DFT results

According to rev-vdW-DF2, the SWSe/SeWS bilayer of Janus WSSe in the AbA BcB configuration (sites labeled bottom to top, uppercase for anions, carriers induced equally by top and bottom gates, Fermi-Dirac occupations at 300 K, frozen geometry, potential in the vacuum above minus that below, each extrapolated to midway between the highest and lowest atoms) (remark: the same calculation in r2SCAN+rVV10 missed its lab check) has an electrostatic potential step at n_e = 3×10¹³ cm⁻² of -14.8 mV.
At the r2SCAN+rVV10 level, a 0°-aligned MoS2/MoS2 bilayer (bottom layer AbA, top layer BcB) (sites labeled bottom to top, uppercase for anions, carriers induced equally by top and bottom gates, Fermi-Dirac occupations at 300 K, frozen geometry, potential in the vacuum above minus that below, each extrapolated to midway between the highest and lowest atoms) (remark: this method missed its lab check) shows an electrostatic potential step at n_e = 3×10¹³ cm⁻² of -16.2 mV.
At the rev-vdW-DF2 with spin-orbit coupling level, a 0°-aligned WS2/WS2 bilayer (bottom layer AbA, top layer BcB) (sites labeled bottom to top, uppercase for anions, carriers induced equally by top and bottom gates, Fermi-Dirac occupations at 300 K, frozen geometry, potential in the vacuum above minus that below, each extrapolated to midway between the highest and lowest atoms) (remark: the same calculation in r2SCAN+rVV10 missed its lab check) shows an electrostatic potential step at n_e = 3×10¹³ cm⁻² of -18.6 mV.